{"compound": "GdGaO3", "space_group": "Pnma", "system": "interstitial Co", "method": "r2SCAN meta-GGA", "change in cell volume induced by one extra cobalt atom [Å³]": 21.4, "total magnetic moment of the cell with one extra Co atom relative to the pristine cell [μB]": 1}
{"compound": "β-digallium triselenide", "system": "interstitial cobalt atom", "method": "r2SCAN meta-GGA", "change in cell volume induced by one extra cobalt atom [Å³]": 19.4, "total magnetic moment of the cell with one extra Co atom relative to the pristine cell [μB]": 1.98}
{"compound": "antifluorite magnesium germanide", "system": "interstitial cobalt atom", "method": "r2SCAN meta-GGA", "change in cell volume induced by one extra cobalt atom [Å³]": -2.6, "total magnetic moment of the cell with one extra Co atom relative to the pristine cell [μB]": 2.51}
{"compound": "orthorhombic TaW3", "space_group": "Immm", "system": "interstitial cobalt atom", "method": "r2SCAN meta-GGA", "change in cell volume induced by one extra cobalt atom [Å³]": 19.0, "total magnetic moment of the cell with one extra Co atom relative to the pristine cell [μB]": 0.00}
{"compound": "orthorhombic zirconium(IV) nitride", "space_group": "Pnma", "system": "interstitial cobalt atom", "method": "r2SCAN meta-GGA", "change in cell volume induced by one extra cobalt atom [Å³]": 4.9, "total magnetic moment of the cell with one extra Co atom relative to the pristine cell [μB]": 0.00}
{"compound": "tetragonal Rh2WO6", "space_group": "P4_2/mnm", "system": "interstitial cobalt atom", "method": "r2SCAN meta-GGA", "change in cell volume induced by one extra cobalt atom [Å³]": 12.1}
{"compound": "B20 nickel monosilicide", "system": "interstitial cobalt atom", "method": "r2SCAN meta-GGA", "remark": "with one Ni atom pushed out of its site", "change in cell volume induced by one extra cobalt atom [Å³]": 14.7}
{"compound": "YGe64", "space_group": "P-43m", "system": "interstitial Co", "method": "r2SCAN meta-GGA", "remark": "with one Ge atom pushed out of its site", "change in cell volume induced by one extra cobalt atom [Å³]": 4.7}